compound; method; interband ε2 (0.5 eV); interband ε2 (0.75 eV); interband ε2 (1 eV); interband ε2 (1.25 eV); interband ε2 (1.5 eV); interband ε2 (2 eV)
skutterudite Ge12NdPt4; r2SCAN; 105; 71; 56; 26; 15; 16